First-principles data

Task: estimate the PBE+D3(BJ) result for a neutral S vacancy (next to 3 Mo) in ZrMoS4 (P-6m2) (24-atom cell, from the pure elements).
Answer: formation energy 3.7 eV

Task: estimate the LAK result for ordered InSe$_{0.5}$S$_{0.5}$ (Pmn2$_{1}$) (remark: doubtful: it includes the strain energy of another functional's geometry).
Answer: energy of mixing from InS and InSe in the Pnnm structure 4.547 meV/atom

Q: What does PW91 give for the (101) surface of C16 Zr2Ni (I4/mcm) (8.2 Å film) (remark: doubtful: it includes the strain energy of another functional's geometry)?
A: The surface energy is 1.9 J/m².

Q: What does WC give for the (001) surface of intermetallic CoCu (P2/m) (18.2 Å slab)?
A: The density of states within about 0.2 eV of the Fermi level is 0.867 states/eV per atom, the spin polarisation near the Fermi level is -62.86 % and the largest spin moment on one atom is 1.688 μB.

Task: estimate the GGA-PBEsol result for intermetallic LaNi$_{4}$Pt (Cmmm).
Answer: formation energy -0.4 eV per atom

Q: What does PET-MAD-S 1.6 (machine-learned potential) give for the (10$\bar{1}$0) surface of molybdenum phosphide MoP (P6$_{3}$/mmc) (5.5 Å slab)?
A: The surface energy is 1.6 J/m².

Q: What does GGA-PBEsol give for ordered Sb$_{2}$Se$_{0.5}$STe$_{1.5}$ (Cm)?
A: The volume is 28 Å³ per atom.

Task: estimate the PBE+D3(BJ) result for a 2D slab of titanium tin sulfide TiSnS$_{4}$ (C2/m) (3-layer) (remark: doubtful).
Answer: work function 6.3 eV

Task: estimate the GGA-PBEsol result for CsSrCl3 (Cm).
Answer: lattice constant a 7.941 Å, lattice constant b 7.926 Å, lattice constant c 5.624 Å, density 3.067 g/cm³, mean distance to the nearest neighbour 2.977 Å and β of the conventional cell 90.35 °

Task: estimate the PBE+D3(BJ) result for the sodium barium phosphide NaBaP (P$\bar{6}$2m).
Answer: computed band gap 0.8 eV

Task: estimate the MACE-MPA-0 (machine-learned potential) result for a neutral As vacancy (3-fold site) in a sheet of As2Se3 (30-atom cell, Se-rich).
Answer: formation energy 0.4 eV

Task: estimate the TPSS result for intermetallic Pt$_{2}$NiCu$_{9}$ (P4/mmm) (remark: doubtful).
Answer: density of states within about 0.4 eV of the Fermi level 0.461 states/eV per atom